Simulation summary

When TiMnFePt(110) surface in F4̄3m (8.5 Å slab) is calculated with PET-OMat-S (machine-learned potential), the E_surf is 1.91 J/m^2. When the (010) surface of Li2BrI in Cm (10.8 Å film) is calculated with HSE06, the E_surf is 0.14 J/m^2. When Nb₄SbSe₈(001) surface in F4̄3m (10.6 Å slab) is calculated with PBEsol, the E_surf is 0.35 J/m^2. When the (100) surface of TaNb2Ge2 in P4/mbm (10.2 Å film) is calculated with r²SCAN+SOC (remark: doubtful: it includes the strain energy of another functional's geometry), the E_surf is 2.20 J/m^2. When Ni₃Te₂Se₄(110) surface in C2/m (3.6 Å slab) is calculated with HSEsol (remark: doubtful: it includes the strain energy of another functional's geometry), the E_surf is 0.48 J/m^2. When Mg₂Nb₂O₇(110) surface in C2/m (15.5 Å slab) is calculated with HSE06, the E_surf is 0.72 J/m^2. When CoPdP(100) surface in P4/nmm (3.6 Å slab) is calculated with MACE-MPA-0 (machine-learned potential), the E_surf is 1.50 J/m^2. When K₂NaScF₆(100) surface in I4/m (11.9 Å slab) is calculated with HSE06, the E_surf is 0.59 J/m^2. We ran HSE06 on the (11-20) surface of Ag3Cu2Al3 in P3m1 (5.7 Å film) (remark: doubtful: it includes the strain energy of another functional's geometry) and found that its E_surf is 0.93 J/m^2. When the (001) surface of K2TeSe3 in P21/c (6.3 Å film) is calculated with PET-OMAD-S (machine-learned potential), the E_surf is 0.11 J/m^2. When the (010) surface of MnFe3Co2 in Cmmm (11.9 Å film) is calculated with r²SCAN+rVV10 (remark: doubtful: it includes the strain energy of another functional's geometry), the E_surf is 3.02 J/m^2. When LiF₂H(101̄0) surface in R3̄m (5.2 Å slab) is calculated with PBEsol, the E_surf is 0.45 J/m^2. When TaAlN₂(112̄0) surface in P3m1 (4.7 Å slab) is calculated with HSEsol (remark: doubtful: it includes the strain energy of another functional's geometry), the E_surf is 1.61 J/m^2. We ran SevenNet-0 (machine-learned potential) on Na₂HgF₄(001) surface in C2/m (10.2 Å slab) and found that its E_surf is 0.25 J/m^2. We ran r2SCAN on hexagonal delafossite YCuO₂(112̄0) surface (8.8 Å slab) and found that its E_surf is 1.14 J/m^2. When Ti₃FeN(110) surface in Cmcm (11.4 Å slab) is calculated with HSE06 (remark: doubtful: it includes the strain energy of another functional's geometry), the E_surf is 2.67 J/m^2. When Li₃LaAs₂(101̄0) surface in P3̄m1 (14.9 Å slab) is calculated with r²SCAN+D3(BJ), the E_surf is 1.39 J/m^2. When zinc-blende beryllium oxide(110) surface (8.1 Å slab) is calculated with Tersoff (force field), the E_surf is 0.88 J/m^2. We ran HSEsol on the (100) surface of Ti2Ag in I4/mmm (5.8 Å film) (remark: doubtful: it includes the strain energy of another functional's geometry) and found that its E_surf is 2.17 J/m^2. When the (100) surface of avogadrite (KBF4) in Pnma (4.3 Å film) is calculated with PBEsol, the E_surf is 0.13 J/m^2. When the (010) surface of CaAg2ZnF8 in C2/m (10.3 Å film) is calculated with vdW-DF3-opt2 (remark: doubtful: it includes the strain energy of another functional's geometry), the E_surf is 0.40 J/m^2. When Sr₂TiO₃F₂(100) surface in P4/nmm (5.6 Å slab) is calculated with BEEF-vdW (remark: doubtful: it includes the strain energy of another functional's geometry), the E_surf is 0.71 J/m^2. When Zr₂TaSiC₄(112̄0) surface in P3m1 (8.5 Å slab) is calculated with HSE06 (remark: doubtful: it includes the strain energy of another functional's geometry), the E_surf is 1.52 J/m^2. When the (11-20) surface of SrCa2Zn2Ga2 in R-3m (4.5 Å film) is calculated with PBEsol, the E_surf is 0.75 J/m^2. When the (001) surface of Pt4Sn in Imma (22.0 Å film) is calculated with LDA (remark: doubtful: it includes the strain energy of another functional's geometry), the E_surf is 2.00 J/m^2. When MgZnS₂(001) surface in Pnma (6.9 Å slab) is calculated with r2SCAN, the E_surf is 0.42 J/m^2. When Mo₃Co₂NiSi₃(112̄0) surface in P3m1 (5.7 Å slab) is calculated with PET-OMat-S (machine-learned potential), the E_surf is 1.84 J/m^2. When UCuPO(100) surface in P4/nmm (3.7 Å slab) is calculated with PBEsol, the E_surf is 1.42 J/m^2. When LaYGe₃(001) surface in Cmcm (6.0 Å slab) is calculated with PBEsol, the E_surf is 1.04 J/m^2. When In₃AsSSe₂(100) surface in Pmn2₁ (4.1 Å slab) is calculated with BEEF-vdW (remark: doubtful: it includes the strain energy of another functional's geometry), the E_surf is 0.32 J/m^2. We ran HSE06 on Cs₂CdGeTe₄(100) surface in I4̄2m (18.0 Å slab) and found that its E_surf is 0.15 J/m^2. When the (001) surface of Mg4In4Sn in I4/mmm (6.6 Å film) is calculated with r²SCAN+SOC, the E_surf is 0.62 J/m^2.